Computed values

formula & symmetry & system & method & remark & result \\
\hline
Zr2IrCo & P4/mmm & Nb substituting for Zr, 1 in 16 & PET-OMat-S (machine-learned potential) & not the ground state & ΔE_sub 0.97 eV \\
InAl3P3Sb & #160 & neutral point defect V_In, 32-atom cell & DFT-r2SCAN & doubtful & total spin moment per cell 1.074 Bohr magnetons \\
MgAl2Se4 & #82 & neutral point defect Se_i, 56-atom cell, from the pure elements & DFT (LDA) & doubtful: it includes the strain energy of another functional's geometry & ΔEf 1.22 eV \\
Hf4NbN4 & #87 & - & r2SCAN+rVV10 & doubtful: it includes the strain energy of another functional's geometry & ΔEf -1.73 eV per atom \\
LaWB4 & #65 & - & DFT-PBEsol & - & N(E) within ~0.4 eV of EF 0.148 states/eV per atom \\
Ta6NbWC8 & #71 & neutral point defect V_Ta (site 1 of 3), 32-atom cell & DFT-r2SCAN & - & N(E) within ~0.4 eV of EF 0.290 states/eV per atom \\
Y3Cu4Zn2 (110) & #12 & 7.8 Å film & HISS & - & calculated VBM–CBM gap 0.00 eV \\
CdZn2S3 & #8 & neutral point defect V_Zn (site 4 of 4), 36-atom cell, from the pure elements & BEEF-vdW & doubtful: it includes the strain energy of another functional's geometry & ΔEf 3.87 eV \\